Simulation summary

[LDA] Ag2 Ge1 Li1 (space group Fm3̄m, No. 225): density of states within about 0.2 eV of the Fermi level = 0.234 states/eV per atom, mean Fermi velocity = 10.73 10⁵ m/s
[PBEsol+D3] NaLiMg2F6 (space group Amm2), -1% biaxial strain in the (100) plane: energy relative to the unstrained cell = 0.847 meV/atom, mean in-plane stress, positive in tension = -1.345 GPa
[PBE+D3] B3 Ga2 N4 P1 (space group R3m, No. 160): density of states within about 0.2 eV of the Fermi level = 0.146 states/eV per atom
[HSE06] Cd1 Hg1 S2 (space group P4̄m2, No. 115), biaxially strained by -0.75% in the (001) plane: calculated band gap = 0.92 eV
[rev-vdW-DF2] macedonite (PbTiO₃): energy relative to the Pm-3m structure = -15.75 meV/atom
[GW (G0W0@PBEsol)] chalcopyrite NaPN2 (space group I-42d), -2.4% biaxial strain in the (001) plane, other dimensions held: calculated band gap = 6.59 eV
[PET-OMat-S (machine-learned potential)] N6 Nb3 Ta2 V1 (space group P3m1, No. 156), P3m1 configuration, 5% heteroatomic pairs: formation energy = -1.15 eV per atom
[LDA] Al1 O3 Sc1 (space group R32, No. 155) (remark: doubtful): mean electron effective mass = 1.82 electron masses
[r²SCAN] Co5 Ge4 Na2 O14 (space group P1̄, No. 2): net magnetic moment = 0.12 μB per atom
[GW (G0W0@PBE)] Al2 Ga1 N4 Sc1 (space group Pm, No. 6): calculated smallest direct gap = 4.603 eV
[LDA] Mo1 Re1 Se4 (space group P6̄m2, No. 187): density of states within about 0.2 eV of the Fermi level = 0.550 states/eV per atom
[r²SCAN] NaRh3Cr2O8 (space group R3m): largest spin moment on one atom = 3.400 μB